trigonal SrMgZn$_{2}$Ge$_{2}$ (P$\bar{3}$m1), biaxial ε$_{∥}$ = -0.8%, (0001) plane; PBEsol; lowest ω$_{opt}$(Γ) (< 0 if imaginary) 41.26 1/cm